DFT results

Task: estimate the rev-vdW-DF2 result for the band of the C-C stretch of CH3 bonded to C (mixed with the rock of CH3 bonded to C; skeletal bend at C bonded to three C and O; the higher in wavenumber of 2 such; 2 modes per cell) at the reacting site after the step O-HfCl3* + tBuOH → O-HfCl2(OtBu)* + HCl (earlier: HfCl4 binds at O-H and loses Cl as HCl) on α-cristobalite SiO2(101) with a single-silanol density of 4.9 nm⁻² (cell area 1.6 nm²) (remark: such values missed their lab check in r2SCAN+rVV10; the product may have lower forms).
Answer: harmonic wavenumber (intensity-weighted mean) 1230 cm-1

Q: What does r2SCAN give for a phosphorus-on-indium antisite in zincblende InP (charge 0, C3v symmetry, local vibrational mode: the 2nd highest of 6, mostly of atoms other than the defect's P, 2-fold degenerate, in a phonon gap) (remark: its lab check passed, but had no case like this)?
A: The harmonic wavenumber is 279 cm-1 and the harmonic wavenumber (64-site cell, one k-point) is 279 cm-1.

Q: What does r²SCAN+rVV10 give for the band of the antisymmetric deformation of CH3 bonded to Al and Hf (the higher in wavenumber of 2 such; one mode per cell) at the reacting site after the step O-H* + AlMe3 → O-AlMe2* + CH4 on hydroxylated (-111) face of monoclinic-phase HfO2 with singly coordinated OH at 2.3 nm⁻² and bridging OH at 2.3 nm⁻² (cell area 1.3 nm²) (remark: such values missed their lab check in r2SCAN+rVV10; the product may have lower forms)?
A: The harmonic wavenumber is 1456 cm-1 and the harmonic wavenumber with D in place of H is 1054 cm-1.

Task: estimate the rev-vdW-DF2 result for the band of the Si-O stretch of OH bonded to Si (mixed with the bend of OH bonded to Si; motion of the slab's own bonds; one mode per cell) at the reacting site after the step H2O(g) → OH* + H* (at two bonded surface atoms (bare Si and bare Si)) on otherwise H-covered Si(110) (1.3 nm² cell) (remark: the product may have lower forms).
Answer: harmonic wavenumber 775 cm-1

Q: What does PBEsol give for the band of the antisymmetric N-H stretch of NH2 bonded to Hf (one mode per cell) at the reacting site before the step N-HfCl2(NH2)* + NH3 → N-HfCl(NH2)2* + HCl (earlier: HfCl4 binds at N-H and loses Cl as HCl, then NH3 replaces the grafted group's Cl with NH2, releasing HCl) on NH2/NH-terminated β-Si3N4(0001) (6.0 NH2 nm⁻², 6.0 NH nm⁻²) (cell area 1.5 nm²) (remark: such values missed their lab check in r2SCAN+rVV10)?
A: The harmonic wavenumber is 3442 cm-1.

Task: estimate the r²SCAN+rVV10 result for the band of the bend of SH bonded to Hf and Zn (the highest in wavenumber of 4 such; one mode per cell) at the reacting site after the step S-H* + HfCl4 → S-HfCl3* + HCl on mixed adlayer of H2S, SH and H on sphalerite-structure ZnS(110), formed by adsorbing one molecule per top-layer Zn and dissociating a third of the molecules (cell area 1.2 nm²) (remark: the product may have lower forms).
Answer: harmonic wavenumber 654 cm-1 and harmonic wavenumber with D in place of H 475 cm-1

Task: estimate the PBEsol result for the band of the bend of OH bonded to two Al (the 2nd highest in wavenumber of 3 such; one mode per cell) at the reacting site after the step O-H* + (O)2HfCl2* → (O)3HfCl* + HCl (earlier: HfCl4 binds at O-H and loses Cl as HCl, then the grafted group loses Cl as HCl to another O-H) on hydroxylated α-Al2O3(0001), with 15.3 bridging OH per nm² (1.4 nm² cell) (remark: such values missed their lab check in r2SCAN+rVV10; the product may have lower forms).
Answer: harmonic wavenumber 823 cm-1

Q: What does PBEsol at r²SCAN's lattice give for a pair made of substitutional boron on the aluminum site and substitutional magnesium on the aluminum site in w-AlN (charge 0, Cs symmetry, local vibrational mode: the 3rd highest of 3, mostly of atoms other than the defect's B, in a phonon gap) (remark: its lab check passed, but had no case like this)?
A: The harmonic wavenumber is 596 cm-1.